When cubic Co$_{2}$MnIn in Fm$\bar{3}$m, No. 225 is calculated with r2SCAN+rVV10, the total magnetic moment per atom is 1.44 μ_B/atom. When LaNiO2 in P4/mmm (-1% biaxial strain in the (100) plane) is calculated with DFT-r2SCAN, the total magnetic moment per atom is 0.23 μ_B/atom.